DFT results

formula & space group & case & theory & remark & result & measured \\
\hline
ZrCo₂Si₃ & I4/mmm & - & SevenNet-l3i5 (machine-learned potential) & without LO-TO splitting & top zone-centre optical mode 395 1/cm & - \\
LiBrF₆ & R3̄m & - & RPA@r²SCAN & doubtful: it includes the strain energy of another functional's geometry & ΔE_f -1.13 eV atom⁻¹ & - \\
Y₃PdZn₂ & P4/mmm & - & PET-OMat-S (machine-learned potential) & - & G_Hill 31.58 GPa; Hill-averaged Young's modulus 81.80 GPa; elastic constant C11 104.6 GPa; elastic constant C12 51.44 GPa; elastic constant C13 46.96 GPa; elastic constant C33 99.40 GPa & - \\
Sc₃IrO₆ & R3̄ & - & SevenNet-l3i5 (machine-learned potential) & without LO-TO splitting & top zone-centre optical mode 613 1/cm & - \\
manganese disulfide (MnS₂) & P4₂/mnm & - & r²SCAN & doubtful: it includes the strain energy of another functional's geometry & ΔE_f -0.53 eV atom⁻¹ & MnS2 (Pa-3): formation enthalpy = -224 kJ/mol (298 K) \\
yttrium diselenide (YSe₂) & P4/nmm & - & HSE06 & - & calculated energy band gap 0.00 eV & - \\
Hf₄MnCu & P4/mmm & uniaxially strained by -0.5% along [100] & PBEsol & - & net magnetization 0.07 μ_B/atom & - \\
Cd₂Zn₅Se₇ & R3m & - & PBEsol & - & m_e* 0.08 m_e & - \\